MgSn2Bi2 (space group R-3m) by AM05 => N(E) within ~0.2 eV of EF 0.357 states/eV per atom, modulus of rigidity (Hill average) 18.59 GPa, isotropic Young's modulus in the Voigt–Reuss–Hill (VRH) scheme 48.76 GPa, elastic constant C11 72.95 GPa, elastic constant C12 31.23 GPa, elastic constant C13 33.64 GPa
AgPt2CoAl4 (space group Cmmm) by HSE06 hybrid DFT => N(E) within ~0.2 eV of EF 0.257 states/eV per atom